Computed values

formula	symmetry	case	expt.	theory	remark	result
aluminum(III) oxide	R-3	-	Al2O3 (phase not stated): shear modulus = 163 GPa (polycrystal, 298 K); Al2O3 (α, R-3c): Young's modulus = 380 GPa	r2SCAN+D3(BJ)	-	shear modulus (VRH average) 144.3 GPa; Hill Young's modulus E_H 353.6 GPa; c11 499.5 GPa; c12 136.5 GPa; c13 79.24 GPa
AuCu2I3	P3m1	+1.2% uniaxial strain along [11-20]	-	DFT-PBEsol	-	calculated electronic band gap 0.49 eV
SbNbTe4	P-6m2	-	-	optB88-vdW	doubtful: it includes the strain energy of another functional's geometry	enthalpy of formation -0.08 eV per atom
BaCd	Pm-3m	-	-	DFT-PBE	-	enthalpy of formation -0.32 eV per atom
ordered Al0.5In0.5Cu	P2/m	-	-	DFT-PBE	-	atomic volume 16.3 Å^3/atom
Ta2TiMoO8 (tantalum titanium molybdenum oxide)	Imm2	-	-	PET-OMat-S (machine-learned potential)	-	atomic volume 12.0 Å^3/atom
GaAlAs2	P-4m2	on the lattice of GaAlP2	-	PET-OMAD-S+D3(BJ) (machine-learned potential)	-	c44 49.54 GPa
Mn3Rh3Sn2 intermetallic	P4mm	-	-	DFT-PBEsol	-	density 10.10 g cm⁻³; ⟨d_NN⟩ 2.653 angstrom; unit cell dimension a 3.970 angstrom; c-axis length 7.417 angstrom; average Rh-site bond length (12 nearest neighbors) 2.762 angstrom